YInO$_3$ [R32, no. 155] was studied in r2SCAN, where its C$_{33}$ equals 202.7 GPa, its C$_{44}$ equals 64.28 GPa, its Voigt-Reuss-Hill Poisson ratio ν$_{VRH}$ equals 0.326, its aggregate compressional wave velocity V$_P$ equals 6.354 km/s, its transverse elastic wave velocity in the polycrystal equals 3.232 km/s and its elastic Debye temperature θ$_D$ equals 450.5 K.
Within PBEsol, AuScO$_2$ [P6$_3$/mmc, no. 194] ((0001) biaxial strain, ε = -1.5%) is found to have a unit cell dimension a of 3.165 Å, a length of lattice vector c of 12.24 Å, a density ρ of 8.569 g cm⁻³, a maximum distance from O to its first-shell neighbors of 2.092 Å and a relative change in the (0001) interplanar spacing of 0.934 %.